Computed values

Formula & Symmetry & Case & Functional & Remark & Result \\
\hline
Mo & Im-3m & point defect N(i), 108 atoms in the defect-free supercell & DFT (r2SCAN) & not checked against measurements & site preference ΔE = E(off-center N in V_Mo) − E(this configuration), with any replaced atom referenced to the bulk 1.09 eV \\
Cu & Fm-3m & point defect O(i), 108 atoms in the defect-free supercell & DFT (r2SCAN) & not checked against measurements & site preference ΔE = E(off-center O in V_Cu) − E(this configuration), with any replaced atom referenced to the bulk 0.25 eV \\
NiSi & Pnma & point defect Pt(Ni), isostructural with MnP, 96 atomic sites per supercell & DFT (r2SCAN) & not checked against measurements & site preference energy (by which it's more stable than Pt on Si's site, in the Si-rich limit) 2.48 eV; site preference energy (by which it's more stable than interstitial Pt, in the Si-rich limit) 1.93 eV \\